DFT results

At the r2SCAN level, a neutral H interstitial in NaCo5O3F5 (space group Cm) (28-atom cell, from the pure elements) (remark: not the ground state; doubtful: it includes the strain energy of another functional's geometry) shows a formation energy of 0.15 eV.
According to PET-OMat-S (machine-learned potential), a neutral vacancy on the Ge sublattice (next to 3 Ge and 1 Si) in ordered Si0.5Ge0.5 (space group P2_1/m, no. 11) (+2% biaxial strain in the (001) plane (cubic {110}), 64-atom supercell, Ge-rich conditions) has a formation energy of 2.83 eV.
At the PET-MAD-S 1.6 (machine-learned potential) level, a neutral Al-on-Ga antisite in GaAlSbAs (space group R3m) (28-atom cell, from the pure elements) shows a formation energy of -0.06 eV.
According to SevenNet-l3i5 (machine-learned potential), neutral S on the Se site (site 3 of 3) in Pt4S4Se3Te (space group P1, no. 1) (pure-element reservoirs, 24-atom supercell) (remark: doubtful: it includes the strain energy of another functional's geometry) has a formation energy of 0.06 eV.
According to SevenNet-l3i5 (machine-learned potential), neutral interstitial H in trigonal tellurium (pure-element reservoirs, 27-atom supercell) has a formation energy of 0.62 eV.
According to PBE, a neutral Se vacancy in stannite Cu2CdSnSe4 (space group I-42m) (32-atom cell, from the pure elements) (remark: doubtful: it includes the strain energy of another functional's geometry) has a formation energy of 1.42 eV.
At the LDA level, a neutral Al-on-In antisite (4-fold site) in In2GaAlO6 (space group Cm) (30-atom cell, from the pure elements) (remark: doubtful: it includes the strain energy of another functional's geometry) shows a formation energy of -4.12 eV.
At the PBEsol level, neutral Ru on the Al site in yttrium ruthenium aluminum silicide (YRu3AlSi) (space group P-6m2, no. 187) (pure-element reservoirs, 36-atom supercell) shows a formation energy of 1.99 eV.
According to vdW-DF-C09, a neutral vacancy on the Sb sublattice in BiSnSbTe4 (space group R3m, no. 160) (pure-element reservoirs, 28-atom supercell) (remark: doubtful: it includes the strain energy of another functional's geometry) has a formation energy of 1.57 eV.
According to PBEsol, a neutral vacancy on the O sublattice in bismuth oxysulphide (Bi2O2S) (space group Fmmm, no. 69) (pure-element reservoirs, 25-atom supercell) has a formation energy of 3.36 eV.
At the PBE level, neutral Si on the Ge site in GeSi5 (space group Cmc2_1, no. 36) (36-atom cell, Ge-rich growth conditions) shows a formation energy of -0.19 eV.
At the optB88-vdW level, neutral Ti on the Hf site in hafnium titanium nitride (HfTiN) (space group Cmmm, no. 65) (pure-element reservoirs, 24-atom supercell) (remark: doubtful: it includes the strain energy of another functional's geometry) shows a formation energy of -0.05 eV.
According to LDA, neutral interstitial H in calcium diiodide (CaI2) (space group Pnnm, no. 58) (24-atom cell, Ca-rich growth conditions) (remark: doubtful: it includes the strain energy of another functional's geometry) has a formation energy of 1.89 eV.
According to r2SCAN+rVV10, a neutral vacancy on the Sn sublattice in ordered Sn0.5Ge0.5O (space group P4/nmm, no. 129) (pure-element reservoirs, 32-atom supercell) has a formation energy of 2.95 eV.
At the PET-OMat-S (machine-learned potential) level, a neutral In interstitial in In5NAs4 (space group Cm) (30-atom cell, from the pure elements) shows a formation energy of -0.52 eV.
According to PBEsol, a neutral vacancy on the Sb sublattice (5-fold site) in silver tantalum antimonide (AgTa2Sb3) (space group P-4m2, no. 115) (pure-element reservoirs, 24-atom supercell) has a formation energy of 3.78 eV.
According to revTPSS, neutral Pd on the Li site in lithium palladium hydride (Li2PdH4) (space group I4/mmm, no. 139) (pure-element reservoirs, 28-atom supercell) (remark: doubtful: it includes the strain energy of another functional's geometry) has a formation energy of 2.64 eV.
According to PET-OMat-S (machine-learned potential), a neutral N vacancy (next to 1 Ga and 3 In) in In2GaAlN4 (space group Pm) (32-atom cell, from the pure elements) has a formation energy of 1.13 eV.
At the r2SCAN+D3(BJ) level, a neutral vacancy on the Cl sublattice (next to 1 Cd and 2 Zn) in ordered Zn0.75Cd0.25Cl2 (space group R-3m, no. 166) (pure-element reservoirs, 24-atom supercell) shows a formation energy of 3.62 eV.
At the PBE level, a neutral vacancy on the Ga sublattice in a sheet of gallium monosulfide (GaS) (36-atom cell, S-rich growth conditions) (remark: doubtful: it includes the strain energy of another functional's geometry) shows a formation energy of 1.59 eV.
According to r2SCAN, a neutral As-on-Ga antisite (site 3 of 4) in Ga2AlPAs2 (space group Pm) (24-atom cell, from the pure elements) (remark: doubtful: it includes the strain energy of another functional's geometry) has a formation energy of 2.56 eV.
At the BLYP level, a neutral Mg self-interstitial in Mg3AsSb (space group Pmm2, no. 25) (pure-element reservoirs, 30-atom supercell) (remark: doubtful: it includes the strain energy of another functional's geometry) shows a formation energy of 1.10 eV.
At the SevenNet-0 (machine-learned potential) level, neutral interstitial O in tantalum niobium carbide (Ta2NbC3) (space group I4/mmm, no. 139) (pure-element reservoirs, 30-atom supercell) shows a formation energy of 0.39 eV.
According to SevenNet-l3i5+D3(BJ) (machine-learned potential), neutral Ga on the Sb site in GaInAsSb (space group R3m, no. 160) (pure-element reservoirs, 28-atom supercell) has a formation energy of 0.68 eV.